Simulation summary

cyclo[CH2CH2CH2CHCH] adsorbed on Si-terminated ZrSi2(021) (axes c < a < b) by rev-vdW-DF2 (remark: this method missed its lab check on binding energies) => ΔG<sub>ads</sub> (harmonic approximation, 200 °C, 10 Pa) 0.05 eV, ΔG<sub>ads</sub> (harmonic approximation, 300 °C, 10 Pa) 0.33 eV, ΔG<sub>ads</sub> (harmonic approximation, 400 °C, 10 Pa) 0.61 eV
cleavage of the SnF<sub>2</sub>Cl–Cl bond in gas-phase SnF<sub>2</sub>Cl<sub>2</sub> by r2SCAN-D4//ωB97X-D3(BJ) (remark: not checked against measurements) => bond dissociation energy at 0 K 3.49 eV
amorphous In-Ga-Zn oxide (In:Ga:Zn = 2:1:2), O atom (neighbours In at 2.07 Å (which has 5 O), Zn at 2.08 Å (4 O), In at 2.17 Å (5 O); 2.79 Å from the defect) at an O vacancy holding one H (charge +1; as H on metal; the missing O was bonded to 3 In and 1 Ga; nearest metals Ga at 1.9 Å, In at 2.2 Å, In at 2.4 Å, In at 2.5 Å and Ga at 3.4 Å) by HSE06 on r2SCAN geometries (remark: such values missed their lab check; a learned potential made the glass) => ¹⁷O QCC (C_Q) 6.26 MHz, electric field gradient asymmetry parameter 0.27
amorphous TiO<sub>2</sub> surface bearing 4.1 OH groups per nm², reaction OH* + EtOH → OEt* + H2O (EtOH = ethanol), 1.46 nm² surface unit cell by r2SCAN+rVV10 (remark: one patch of a glass that a learned potential made) => length of the new Ti-O bond in the product 1.76 angstrom